Q: What does r2SCAN meta-GGA give for Sr2ZrNbO6 (Fm-3m)?
A: The interband ε2 (3 eV) is 0.34 and the interband ε2 (5 eV) is 1.7.

Task: estimate the r2SCAN meta-GGA result for Li₅MgAu₆ (P2/m).
Answer: interband ε2 (0.5 eV) 55, interband ε2 (0.75 eV) 27, interband ε2 (1 eV) 24, interband ε2 (1.25 eV) 25, interband ε2 (1.5 eV) 24 and interband ε2 (2 eV) 15

Q: What does r2SCAN meta-GGA give for AgPdTe (P4/nmm)?
A: The interband ε2 (0.5 eV) is 20, the interband ε2 (0.75 eV) is 28, the interband ε2 (1 eV) is 18, the interband ε2 (1.25 eV) is 8.3, the interband ε2 (1.5 eV) is 4.1 and the interband ε2 (2 eV) is 2.5.

Task: estimate the r2SCAN meta-GGA result for CaYRh₂Zn (Imm2).
Answer: interband ε2 (0.5 eV) 38, interband ε2 (0.75 eV) 33, interband ε2 (1 eV) 30, interband ε2 (1.25 eV) 20, interband ε2 (1.5 eV) 17 and interband ε2 (2 eV) 15